DFT results

Calculations on a nanosheet of WSSe (space group R3m) (N = 4 layers) with MS2 (remark: doubtful) yield an ionization potential of 5.80 eV.
With PBEsol, we obtain for Ni<sub>3</sub>Co<sub>3</sub>Fe<sub>2</sub> (space group Pmmm) (remark: doubtful: it includes the strain energy of another functional's geometry) a formation energy from the elements of -0.02 eV/atom.